Calculated properties

MnFePt2 (P4/mmm)
functional: r²SCAN+rVV10
density: 14.74 g/cm3
energy above the lowest-energy combination of other phases: 41 meV/atom
cohesive energy: 5.66 eV/atom
Fermi-level density of states: 0.69 per eV per atom

TiMn$_4$S$_8$ (C2/m)
functional: DFT (PBEsol)
density: 4.36 g/cm3
Fermi-level density of states: 0.40 per eV per atom

NbCu$_2$TlS$_4$ (P2)
functional: r²SCAN+rVV10
density: 4.72 g/cm3
energy above the lowest-energy combination of other phases: 19 meV/atom
cohesive energy: 4.42 eV/atom

ZnCdSi$_2$As$_4$ (I$\bar{4}$2m)
functional: DFT (PBE)
density: 4.72 g/cm3
energy above the lowest-energy combination of other phases: 75 meV/atom
cohesive energy: 2.94 eV/atom
Fermi-level density of states: 0.04 per eV per atom

Ta$_3$Li$_9$N$_8$ (P$\bar{3}$m1)
functional: r2SCAN meta-GGA
density: 6.50 g/cm3
energy above the lowest-energy combination of other phases: 86 meV/atom
cohesive energy: 4.83 eV/atom

ZrTl (I4/mcm)
functional: r2SCAN meta-GGA
density: 10.52 g/cm3
energy above the lowest-energy combination of other phases: 148 meV/atom
cohesive energy: 3.90 eV/atom
Fermi-level density of states: 0.69 per eV per atom

GaMgTm (P$\bar{6}$2m)
functional: DFT (PBE)
density: 6.62 g/cm3
energy above the lowest-energy combination of other phases: -32 meV/atom
Fermi-level density of states: 0.13 per eV per atom

SnSc$_3$C (Pm$\bar{3}$m)
functional: r2SCAN meta-GGA
density: 4.77 g/cm3
cohesive energy: 5.49 eV/atom
Fermi-level density of states: 0.51 per eV per atom

PdFeNaF$_6$ (P312)
functional: r²SCAN+rVV10
density: 4.52 g/cm3
cohesive energy: 4.08 eV/atom

AlGaTl$_2$Te$_4$ (I$\bar{4}$2m)
functional: r2SCAN meta-GGA
density: 6.61 g/cm3
energy above the lowest-energy combination of other phases: 1 meV/atom
cohesive energy: 2.97 eV/atom

Fe$_2$Mn$_3$O$_8$ (C2/m)
functional: PBE+U
density: 4.27 g/cm3

Bi$_5$Br$_7$ (Cm)
functional: vdW-DF-cx
density: 6.40 g/cm3